SiH2I2(ads) → SiHI2(ads) + H(ads) on TaSi2(10-12) (Si termination, I precoverage 6.5 nm⁻²), periodic surface cell of 1.53 square nanometres
functional: harmonic transition-state theory on rev-vdW-DF2
remark: this method missed its lab check on clean surfaces' barriers; the barrier may be far too high, as the path may not begin at the reactant's lowest pose; the surface itself rearranges; the search may have missed a lower arrangement of the layer; a lower path, on which other bonds change too, may exist; any barrier to entering the layer is left out
log10 of the reaction probability per collision from the gas (300 °C, if the layer doesn't block it): -19.7

α-aluminum oxide, As atom occupying an Al lattice site, spin-polarized, total moment 1 μB at charge state -3 and 0 μB at charge state -4, not the lowest-energy structure but a metastable one at charge state -4
functional: DD-r²SCAN
remark: one charge is never the lowest (negative U); an unsure charge correction
transition level above valence band (-3/-4): 8.49 eV
transition level below conduction band (-3/-4): 1.65 eV

gas-phase dissociative ionization e⁻ + PtCpMe3 → PtCpMe2⁺ + CH3 + 2 e⁻
functional: B2GP-PLYP-D3(BJ)//ωB97X-D3(BJ)
remark: not checked against measurements
thermochemical threshold energy at 0 K: 9.12 eV

GaN(10-10), with one NH2 on each top Ga and one H on each top N, band of the wag of NH2 bonded to Ga (mixed with the Ga-N stretch of NH2 bonded to Ga; the lower in wavenumber of 2 such; one mode per cell) at the reacting site after the step N-H* + HfCl4 → N-HfCl3* + HCl, 1.0 nm² cell
functional: rev-vdW-DF2
remark: not checked against measurements; the product may have lower forms; less sure, as it couples to atoms that were held
infrared intensity (per cell, field normal to the surface): 5.8 km/mol

As2GaIn, arsenic recoil atom, CuAu-ordered zinc blende structure, bonded to 2 Ga and 2 In, 144-atom cell at 0 K, kicked along [1 -0.15 -0.7], 42° from pointing at a bonded neighbour, on a line that passes 1.1 Å from the As atom 4.2 Å ahead, one trajectory after a recoil of 15.7 eV
functional: r²SCAN molecular dynamics
distance of the struck atom from its site (at 676.29 fs): 5.26 Å
distance of the struck atom from its site (at 1013.79 fs): 5.18 Å

α-cristobalite SiO2(101) terminated by 4.9 non-geminal single silanol groups per nm², reaction O-GaEt2* + O3 → O-GaEt(CH2CH2-OOOH)* (oxidant's insertion; following O-H* + GaEt3 → O-GaEt2* + C2H6; the grafted Ga is bonded to one O and one OH of the surface), 1.63 nm² simulation cell
functional: rev-vdW-DF2//r²SCAN+rVV10
remark: not checked against measurements; a higher saddle may lie on the way; a lower path may exist; its electronic state is in doubt; one determinant describes ozone poorly
transition-state energy (relative to the separated reactants): -0.17 eV
reverse barrier: 1.77 eV

Si–C bond scission in Si(OH)3-CH3, a molecular model of low-k organosilicate glass, via acidic hydrolysis with H3O⁺ in water, with 2 extra water molecules treated explicitly, 1 mol L⁻¹ etchant, via a dissociative pathway
functional: PBE0-D3(BJ)/SMD//B3LYP-D4
remark: this method missed its lab check; the change with temperature is unreliable; probably too high, as the hydronium must stay beside the bond
log10 of the Eyring rate per bond in s⁻¹ (80 °C, 1 mol/L of etchant): -11.7
log10 of the Eyring rate per bond in s⁻¹ (160 °C, 1 mol/L of etchant): -8.6

isolated Pd atom adsorbed at the B-type ledge of Cu(111) (triangular microfacet geometry)
functional: transition-state theory on r²SCAN+rVV10
remark: this method missed its lab check on barriers; the prefactor is assumed, and may be tenfold off; only a scale, as the barrier is under 3 kT
rate per path of descending the step by exchange (250 °C): 2e+11 s⁻¹
rate per path of descending the step by exchange (400 °C): 3.3e+11 s⁻¹